Calculated properties

[DFT (LDA)] Sc5Pt4Sn (space group P4/mmm) (remark: doubtful: it includes the strain energy of another functional's geometry): formation energy from the elements = -1.12 eV/atom
[MACE-MPA-0 (machine-learned potential)] Cd₂PbSe₃ (space group C2/c): formation energy from the elements = -0.51 eV/atom
[MACE-MPA-0 (machine-learned potential)] CdO (space group I4/m): formation energy from the elements = -1.08 eV/atom; vs measured: CdO (monteponite, Fm-3m): formation enthalpy -61.7 kcal/mol, or -1.34 eV/atom (298 K)
[DFT (PBEsol)] AgO₂Pt (space group C2/m): formation energy from the elements = -0.34 eV/atom
[DFT (PBEsol)] CoScZnZr (space group F4̄3m): formation energy from the elements = -0.29 eV/atom
[r2SCAN+rVV10] GeMgO₃ (space group P2₁/m) (remark: doubtful: it includes the strain energy of another functional's geometry): formation energy from the elements = -2.38 eV/atom; vs measured: GeMgO3 (phase not stated): formation enthalpy -1208.3 kJ/mol (298 K)
[MACE-MPA-0 (machine-learned potential)] K3Rb2AuO2Te (space group P-4m2): formation energy from the elements = -1.11 eV/atom
[PET-OMat-S (machine-learned potential)] MgScPt (space group P-62m): formation energy from the elements = -0.88 eV/atom
[DFT (LDA)] Sn3PtS8 (space group P-3m1) (remark: doubtful: it includes the strain energy of another functional's geometry): formation energy from the elements = -0.54 eV/atom
[SevenNet-l3i5 (machine-learned potential)] La₂Mg₄PdPt (space group Amm2): formation energy from the elements = -0.63 eV/atom
[optB88-vdW] LaNiZn (space group P6̄2m) (remark: doubtful: it includes the strain energy of another functional's geometry): formation energy from the elements = -0.38 eV/atom
[DFT (r2SCAN)] Hf₅Se₇Te (space group Cm): formation energy from the elements = -1.40 eV/atom
[PET-OMat-S (machine-learned potential)] Co₃RhRu (space group Cm): formation energy from the elements = 0.12 eV/atom
[DFT (LDA)] Fe₂LaSi (space group R3m) (remark: doubtful: it includes the strain energy of another functional's geometry): formation energy from the elements = -0.32 eV/atom
[r2SCAN+D3(BJ)-ATM] As₂InPd₇Sb₂ (space group C2/m): formation energy from the elements = -0.41 eV/atom
[hybrid DFT (HSE06)] AlInPd₃Pt₃ (space group C2/m): formation energy from the elements = -0.65 eV/atom